Computed values

At the r2SCAN with semicore states level, an O atom (bonded to 3 Ga at 1.81 to 1.94 Å) (the higher in coupling of 2 such) in amorphous In-Ga oxide (In:Ga = 1:5) (defect-free, quenched sample 3) (remark: such values missed their lab check; a learned potential made the glass) shows a ¹⁷O NMR quadrupolar coupling parameter C_Q of 6.38 MHz.
According to HSE06, ZrO$_{2}$ in the polar orthorhombic (Pca2₁) phase with anion-site C (3.12%) and compensating vacancies on 3.12% of the O sites (stress-free, Zr32C2O60 cell) (remark: not checked against measurements) has a computed VBM–CBM gap (counting any defect levels) of 3.32 eV.
At the r2SCAN+rVV10 level, the reaction O-H* + TiCl4 → O-TiCl3* + HCl (first ligand exchange) on hydroxylated MgO(111), with 13.1 bridging OH per nm² (0.91 nm² cell) (remark: not checked against measurements) shows a ΔE$_{ads}$ before reaction (negative if bound) of -1.38 eV, an overall reaction energy, from separated reactants to separated products of -1.61 eV, an E$_{rxn}$ with the gaseous product still adsorbed, relative to the separated reactants of -2.07 eV and a desorption energy of the gas-phase product of 0.46 eV.
At the ωB97M(2) with measured sublimation enthalpies level, the reaction Ni(Me-amd)2(g) + 2 N2H4(g) → Ni(s) + 8 HCN(g) + 9 H2(g) (Me-amd: N,N'-dimethylacetamidinate) (remark: the same calculation in ωB97M-V missed its lab check) shows a reaction enthalpy at 298 K of 8.47 eV.
According to transition-state theory with Eckart tunneling on ωB97M-V//ωB97X-D3(BJ), the gas-phase oxidative addition Rh(EtCp)(CO) + H2O → RhH(EtCp)(OH)(CO) (remark: this method missed its lab check on rates; may be far slower at low pressure) has a log₁₀ of the rate coefficient in cm³ molecule⁻¹ s⁻¹ at 100 °C in the high-pressure limit of -16.8, a log₁₀ of the rate coefficient in cm³ molecule⁻¹ s⁻¹ at 200 °C in the high-pressure limit of -16.3, a log₁₀ of the rate coefficient in cm³ molecule⁻¹ s⁻¹ at 300 °C in the high-pressure limit of -15.9 and a log₁₀ of the rate coefficient in cm³ molecule⁻¹ s⁻¹ at 400 °C in the high-pressure limit of -15.6.
According to rev-vdW-DF2//r2SCAN+rVV10, the reaction O-H* + O-Fe(iPr-amd)* → (O)2Fe* + HiPr-amd (later ligand exchange; following O-H* + Fe(iPr-amd)2 → O-Fe(iPr-amd)* + HiPr-amd; the grafted Fe is bonded to one O of the surface; iPr-amd = N,N'-diisopropylacetamidinato) on OH-covered a-SiO$_{2}$ with 4.1 OH nm⁻² (1.45 nm² cell) (remark: not checked against measurements; may be largely strain; one patch of a glass that a learned potential made) has a reaction energy including product desorption of 1.37 eV, an energy change of reaction up to the adsorbed products of -0.75 eV and a desorption energy of the gas-phase product of 2.12 eV.
According to binary-encounter-Bethe (BEB) theory on G0W0 levels//ωB97X-D3(BJ), gaseous SnH(OH)3 (name: hydridotrihydroxotin) (remark: not checked against measurements) has an electron energy at the ionization cross section maximum of 84 eV.
According to r2SCAN+rVV10, the band of the O-H stretch of OH bonded to two Hf (2 modes per cell) at the reacting site before the step O-H* + RuCp2 → O-Ru(C5H5)* + CpH on hydroxylated m-HfO$_{2}$(-111) with 2.3 terminal and 2.3 bridging OH groups per nm² (1.3 nm² cell) has a d$_{avg}$ of the bonds involved in the stretching mode of 0.965 Å and an axial component of the bond's Cartesian interatomic force constant of 48.1 eV/Å².
At the G0W0@ωB97X-D3(BJ)//ωB97X-D3(BJ) level, gaseous MoCl3(PMe3) (name: trichloro(trimethylphosphine)molybdenum) (remark: not checked against measurements; a ground state's spin is unsure) shows a binding energy of occupied level 1 counted down from the HOMO, degenerate levels counted once of 7.3 eV, a binding energy of occupied level 2 counted down from the HOMO, degenerate levels counted once of 8.3 eV, a binding energy of occupied level 3 counted down from the HOMO, degenerate levels counted once of 8.5 eV, a binding energy of occupied level 4 counted down from the HOMO, degenerate levels counted once of 10.4 eV, a binding energy of occupied level 5 counted down from the HOMO, degenerate levels counted once of 10.7 eV and a binding energy of occupied level 6 counted down from the HOMO, degenerate levels counted once of 10.9 eV.
According to r2SCAN on HSE06 geometries, a defect pair of a silicon-on-gallium substitution and a lithium-on-gallium substitution (SiGa–LiGa) in gallium mononitride (GaN) (charge +1, spin 1, about C1 symmetry, nucleus: Li with 4 N at 1.93 to 2.31 Å, part of the defect, 2.23 Å from the atom with the most spin) has a ⁷Li Fermi contact coupling A$_{iso}$ of -8.03 MHz, an axial component b of the ⁷Li hyperfine tensor (A∥ = A$_{iso}$ + 2b) of -1.21 MHz, a ⁷Li quadrupolar coupling constant C$_{Q}$ of 0.38 MHz and an integrated spin magnetization in the atom's Voronoi volume of 0.048 electrons.
According to binary-encounter-Bethe (BEB) theory on G0W0 levels//ωB97X-D3(BJ), gaseous ReCl2 (name: rhenium dichloride) (remark: not checked against measurements) has an electron-impact TICS at 70 eV of 12.8 Å², an electron-impact TICS at 100 eV of 12.2 Å², an electron-impact TICS at 200 eV of 9.45 Å², an electron-impact TICS at 500 eV of 5.45 Å² and an electron-impact TICS at 1000 eV of 3.28 Å².
According to rev-vdW-DF2, the reaction Ru(Me-amd)2(CO)2* → Ru(Me-amd)2(CO)* + CO* on Ru(10-15) precovered with 5.9 CH3 per nm² (1.69 nm² cell, Me-amd: N,N'-dimethylacetamidinate) (remark: the saddle has no imaginary mode on a rigid slab; the layer rearranges into a higher form than its reference, and a lower one may exist; the search may have missed a lower arrangement of the layer) has a length of the breaking Ru-C bond in the transition state of 2.98 Å, a net Bader charge on the adsorbate in the activated complex of -1.20 e and a change in forward activation energy on including zero-point energy of -0.03 eV.
At the r²SCAN level, a Ga atom (bonded to 4 O; 3.56 Å from the defect) at interstitial H (charge -1; as a hydroxyl; nearest metals Ga at 2.4 Å, Ga at 2.6 Å, Ga at 2.6 Å, Ga at 2.7 Å and Ga at 2.8 Å) in Ga$_{2}$O$_{3}$ in the amorphous phase (remark: not checked against measurements; a learned potential made the glass; metals trap two of the electrons; includes a lasting rearrangement of the glass; without the cell's charged background, about 0.2 eV higher per unit of positive charge; with the core hole its sign may differ) shows an initial-state ΔBE(Ga 1s) vs. the Ga mean in the defect-free film of -0.12 eV and an initial-state Ga 1s core-level shift (CLS) from the same atom's binding energy in the pristine structure of -0.12 eV.
At the r²SCAN level, a defect pair of a nitrogen vacancy and a carbon-on-nitrogen substitution (VN–CN) in beta-trisilicon tetranitride (on the N site with 3 Si neighbours at a mean 1.74 Å and the N site with 3 Si neighbours at a mean 1.74 Å, net spin 1 μB at charge -1 and 0 μB at charge -2, in a metastable form at charge -1) (remark: the pair isn't bound at some charges; from an extrapolated curve; such barriers missed their lab check, and real ones can be far lower) shows a classical hole capture barrier at charge -2 from the configuration coordinate diagram of 2.02 eV.
At the HSE06 on r2SCAN geometries level, an In atom (bonded to 4 O; to 5 O without the defect; 2.29 Å from the defect) at an O vacancy (charge 0; the missing O was bonded to 2 In and 1 Ga; nearest metals In at 1.4 Å, In at 2.3 Å, Ga at 2.4 Å, In at 3.1 Å and Zn at 3.2 Å) in amorphous InGaZnO4 (cooled at 3 K/ps) (remark: such values missed their lab check, which had only other elements; a learned potential made the glass) shows a quadrupole coupling constant C_Q of ¹¹⁵In of -192 MHz.
At the r2SCAN+rVV10 level, N$_{2}$H$_{4}$ adsorbed at the bare (110) facet of In$_{0.5}$Ga$_{0.5}$As (coverage 0.69 per nm², intact) (remark: the alloy is an ordered stand-in) shows a Bader net charge on the adsorbed molecule or its fragments of 0.08 e and a vacuum energy level shift on adsorption of -0.20 eV.
According to HSE06 on r2SCAN geometries, an O atom (bonded to 4 Zn; 3.87 Å from the defect) at interstitial H (charge +1; as a hydroxyl; nearest metals Zn at 2.3 Å, Zn at 2.4 Å, In at 2.6 Å, In at 2.8 Å and In at 2.9 Å) in amorphous indium-zinc oxide (1:3 In:Zn) (remark: such values missed their lab check; a learned potential made the glass) has a ¹⁷O NMR quadrupolar coupling parameter C_Q of 3.53 MHz.
According to ωB97X-D3(BJ), the reactant-side complex (gas-phase protolysis, Al(CH$_{3}$)$_{3}$ + CH$_{3}$CH$_{2}$OH → Al(CH$_{3}$CH$_{2}$O)(CH$_{3}$)$_{2}$ + CH$_{4}$) (singlet) has a r(H–C) for the bond made in the reaction of 2.90 Å and a Mayer bond order of the H–C bond formed in the reaction of 0.00.
At the ωB97M-V/C-PCM//B3LYP-D4 level, Si–Si bond rupture in aqueous medium with F⁻ as the etching species (silicon represented by the cluster SiH(SiH$_{3}$)$_{2}$–SiH$_{3}$) (3 further explicit waters, etchant at 1 mol/L, associative path) (remark: this method missed its lab check) shows an overall free-energy barrier ΔG‡ (25 °C, largest climb from the reactants or any earlier minimum) of 103.0 kJ/mol and a decadic logarithm of the Eyring–Polanyi rate per bond in s⁻¹ at 25 °C with etchant at 1 mol dm⁻³ of -5.2.
At the DD-r2SCAN level, a tantalum-on-aluminum substitution (TaAl) in α-aluminum(III) oxide (R-3c) (net spin 1 μB at charge +1 and 2 μB at charge 0) (remark: such values missed their lab check) shows a luminescence band width at 0 K for capture of an electron by the defect with charge +1 of 0.75 eV and a full width at half maximum of the emission band at 0 K for hole capture at charge 0 of 0.72 eV.
At the rev-vdW-DF2 level, Ir(CH$_{2}$CHCH$_{2}$)(CO)$_{3}$* → Ir(CO)$_{3}$* + CH$_{2}$CHCH$_{2}$* on Ir(211) precovered with 7.7 O atoms/nm² (1.82 nm² cell) (remark: this method missed its lab check on clean surfaces' barriers; an adsorbed state may be short-lived; it may split as it lands; the barrier may be too high, as the path starts above the reactants' lowest state; a lower path may have been missed) shows an energy barrier for the surface reaction from the adsorbed initial state of 0.94 eV.
According to r2SCAN+rVV10, the ligand transfer F* + In(CH3)3 → CH3* + InF(CH3)2, which hands CH3 to a top Mg atom (originally bonded to 5 F) on MgF2(110) (1.58 nm² cell) (remark: the ligand ends on another atom) has a C-Mg distance in the product between the atoms that were meant to bond of 3.82 Å.
At the RPBE level, Si in fcc Rh: grain-boundary diffusion, Σ9 (114)[1-10] symmetric tilt (remark: the same calculation in r2SCAN missed its lab check) shows an activation energy Q for diffusion parallel to [1-10], incl. any defect formation of 1.82 eV, an activation energy Q for diffusion parallel to [22-1], incl. any defect formation of 2.01 eV, a minimum activation energy over directions, referenced to bulk diffusion of -0.79 eV and a segregation-corrected activation energy difference, Q$_{gb}$ + E$_{seg}$ − Q$_{bulk}$ (easiest direction) of -1.19 eV.
At the RPBE-D3//r2SCAN+rVV10 level, hexafluoroacetylacetone (enol) adsorbed on hydroxylated bixbyite In2O3(111), with 3.4 bridging OH per nm² (coverage 0.56 per nm², reacted: split into C5HO2F6 (on In) and H (on O), 1 O-H bond opened) (remark: not checked against measurements; other products may be lower) shows a reactive adsorption energy E$_{ads}$ vs. gas-phase adsorbate (more negative = stronger binding) of -1.23 eV.